Simulation summary

crystal & symmetry & system & method & result \\
\hline
Ti3Hf2C2N3 & R3m, no. 160 & +2.4% biaxial strain parallel to (0001), zero out-of-plane strain & PBE & average distance from each atom to its closest neighbor 2.225 Å; distance from titanium to the closest atom in its first coordination shell 2.183 Å; maximum distance from Ti to its first-shell neighbors 2.243 Å \\
VSe2 (vanadium(IV) selenide) & - & two-dimensional (2D) nanosheet, at the lattice parameters of NbSe2 & PBE & average distance from each atom to its closest neighbor 2.522 Å; z_max − z_min of the atomic positions 3.051 Å; mean distance d_avg of the 6 nearest atoms from the V site 2.522 Å \\
TiCl3 (titanous chloride) & P-31m, no. 162 & at the lattice parameters of ZrCl3 & PBE+D3(BJ) & average distance from each atom to its closest neighbor 2.423 Å; mean distance d_avg of the 6 nearest atoms from the Ti site 2.423 Å \\
WSeS (tungsten sulfide selenide) & - & two-dimensional (2D) nanosheet & PBEsol & average distance from each atom to its closest neighbor 2.443 Å; z_max − z_min of the atomic positions 3.243 Å; a-axis length 3.207 Å; mean distance d_avg of the 6 nearest atoms from the W site 2.462 Å \\
Ga4PAs3 & R3m & +1% biaxial strain in the (0001) plane, other dimensions held & PBE & average distance from each atom to its closest neighbor 2.462 Å; distance from gallium to the closest atom in its first coordination shell 2.396 Å; maximum distance from Ga to its first-shell neighbors 2.497 Å \\
Al2CTe & R3m, no. 160 & uniaxial [1-100] strain of -3%, laterally clamped & PBEsol & average distance from each atom to its closest neighbor 2.126 Å; distance from aluminum to the closest atom in its first coordination shell 1.928 Å; maximum distance from Al to its first-shell neighbors 2.087 Å \\
SnGeTe2 & - & two-dimensional (2D) nanosheet & PBEsol & average distance from each atom to its closest neighbor 2.795 Å; z_max − z_min of the atomic positions 3.052 Å; a-axis length 4.326 Å; lattice parameter b 4.423 Å; d_avg (Te site to first-shell neighbours) 2.976 Å \\
Si2N2O (disilicon dinitride oxide) & Cmc2_1, no. 36 & -4.5% biaxial strain parallel to (001), zero out-of-plane strain & PBEsol & average distance from each atom to its closest neighbor 1.658 Å; distance from oxygen to the closest atom in its first coordination shell 1.622 Å; maximum distance from O to its first-shell neighbors 1.622 Å \\
SnGeS2 & - & sheet, +1.5% uniaxial strain in its plane, at right angles to a shortest lattice vector, other dimensions held & rev-vdW-DF2 & average distance from each atom to its closest neighbor 2.500 Å; z_max − z_min of the atomic positions 8.237 Å; distance from tin to the closest atom in its first coordination shell 2.619 Å; maximum distance from Sn to its first-shell neighbors 2.672 Å \\
HfTaCSi & R3m, no. 160 & at the lattice parameters of HfWCSi & PBEsol & average distance from each atom to its closest neighbor 2.308 Å; mean distance d_avg of the 3 nearest atoms from the Ta site 2.181 Å \\
KAg2PS4 & I-42m, no. 121 & +3% biaxial strain parallel to (100), zero out-of-plane strain & PBEsol & average distance from each atom to its closest neighbor 2.328 Å; distance from silver to the closest atom in its first coordination shell 2.537 Å; maximum distance from Ag to its first-shell neighbors 2.662 Å \\
Zr2Nb3N5 & R-3m & on the lattice of Ti2Nb3N5 & r²SCAN & average distance from each atom to its closest neighbor 2.163 Å; mean distance d_avg of the 6 nearest atoms from the Zr site 2.191 Å \\
LiBr (lithium bromide) & - & two-dimensional (2D) nanosheet, biaxial in-plane strain ε = +1.6% & PBEsol & average distance from each atom to its closest neighbor 2.548 Å; z_max − z_min of the atomic positions 3.035 Å; distance from lithium to the closest atom in its first coordination shell 2.548 Å; maximum distance from Li to its first-shell neighbors 2.592 Å \\
TaNbC2 & P-6, no. 174 & at the lattice parameters of TaNbN2 & r²SCAN & average distance from each atom to its closest neighbor 2.123 Å; mean distance d_avg of the 5 nearest atoms from the C site 2.146 Å \\
CdMnS2 & Cm & +2.4% uniaxial strain along [100], other dimensions held & PBEsol & average distance from each atom to its closest neighbor 2.438 Å; distance from cadmium to the closest atom in its first coordination shell 2.541 Å; maximum distance from Cd to its first-shell neighbors 2.560 Å \\
cubic BaTiO3 & Pm-3m & -3.6% uniaxial strain along [111], other dimensions held & PBEsol & average distance from each atom to its closest neighbor 2.117 Å; distance from titanium to the closest atom in its first coordination shell 1.961 Å; maximum distance from Ti to its first-shell neighbors 1.961 Å \\